{"compound": "Al3AsBi2", "space_group": "P3m1", "method": "r2SCAN", "crystal density [g/cm³]": 5.504, "mean nearest-neighbor separation [angstrom]": 2.603, "a-axis length [angstrom]": 4.333, "c [angstrom]": 10.65, "average nearest-neighbor distance at the 4-coordinate Bi site [angstrom]": 2.706}
{"compound": "Tl2TeCl6", "space_group": "Fm-3m, cubic", "system": "-1% uniaxial strain parallel to [001]", "method": "LDA", "crystal density [g/cm³]": 5.393, "mean nearest-neighbor separation [angstrom]": 2.720, "distance from tellurium to the closest atom in its first coordination shell [angstrom]": 2.512, "maximum first-shell bond length around tellurium [angstrom]": 2.518, "average lateral strain [%]": 0.367}
{"compound": "TiNbCrN3", "space_group": "Imm2, orthorhombic", "method": "PBE", "crystal density [g/cm³]": 6.642, "mean nearest-neighbor separation [angstrom]": 2.092, "a-axis length [angstrom]": 3.019, "lattice parameter b [angstrom]": 4.296, "c [angstrom]": 9.053, "average nearest-neighbor distance at the 6-coordinate Cr site [angstrom]": 2.112}
{"compound": "MgMnO2", "space_group": "P4/mmm, tetragonal", "method": "PBEsol", "remark": "not the ground state", "crystal density [g/cm³]": 4.565, "mean nearest-neighbor separation [angstrom]": 1.995, "a-axis length [angstrom]": 3.744, "c [angstrom]": 2.887, "average nearest-neighbor distance at the 4-coordinate Mn site [angstrom]": 1.872}
{"compound": "FeSe", "space_group": "P63mc, hexagonal", "observed": "FeSe (P4/nmm): density 6.7 g/cm³ (300 K)", "method": "PBE", "remark": "not the ground state", "crystal density [g/cm³]": 5.083, "mean nearest-neighbor separation [angstrom]": 2.417, "a-axis length [angstrom]": 3.901, "c [angstrom]": 6.684, "minimum distance from Fe to any other atom [angstrom]": 2.417}
{"compound": "Ga7Sb6As", "space_group": "R3m", "method": "PBE", "crystal density [g/cm³]": 5.264, "mean nearest-neighbor separation [angstrom]": 2.645, "a-axis length [angstrom]": 4.354, "c [angstrom]": 74.56, "average nearest-neighbor distance at the 4-coordinate Sb site [angstrom]": 2.679}
{"compound": "Ga5InAs6", "space_group": "P3m1, trigonal", "method": "PBEsol", "crystal density [g/cm³]": 5.296, "mean nearest-neighbor separation [angstrom]": 2.473, "a-axis length [angstrom]": 4.068, "c [angstrom]": 19.98, "average nearest-neighbor distance at the 4-coordinate In site [angstrom]": 2.577}
{"compound": "BaAg4La", "space_group": "F-43m, cubic", "method": "PBEsol", "crystal density [g/cm³]": 8.402, "mean nearest-neighbor separation [angstrom]": 3.075, "a-axis length [angstrom]": 8.240, "average nearest-neighbor distance at the 6-coordinate Ag site [angstrom]": 2.913}
{"compound": "Ba2SrSn3O9", "space_group": "P4/mmm, tetragonal", "method": "PBE", "crystal density [g/cm³]": 6.617, "mean nearest-neighbor separation [angstrom]": 2.246, "a-axis length [angstrom]": 4.163, "c [angstrom]": 12.49, "average nearest-neighbor distance at the 6-coordinate Sn site [angstrom]": 2.082}
{"compound": "Al2NP", "space_group": "P3m1, trigonal", "method": "PBE", "crystal density [g/cm³]": 2.694, "mean nearest-neighbor separation [angstrom]": 2.037, "a-axis length [angstrom]": 3.485, "c [angstrom]": 5.798, "Al-site bond distance averaged over the first neighbor shell [angstrom]": 2.098}
{"compound": "MgScTe2I", "space_group": "P2/m, monoclinic", "method": "PBEsol", "crystal density [g/cm³]": 5.262, "mean nearest-neighbor separation [angstrom]": 2.868, "a-axis length [angstrom]": 4.025, "lattice parameter b [angstrom]": 3.960, "c [angstrom]": 9.047, "lattice parameter β (conventional cell) [degrees]": 99.03}
{"compound": "ZrSnS4", "space_group": "C2/m, monoclinic", "method": "rev-vdW-DF2", "crystal density [g/cm³]": 4.082, "mean nearest-neighbor separation [angstrom]": 2.568, "a-axis length [angstrom]": 13.20, "lattice parameter b [angstrom]": 3.660, "c [angstrom]": 6.438, "lattice parameter β (conventional cell) [degrees]": 117.8}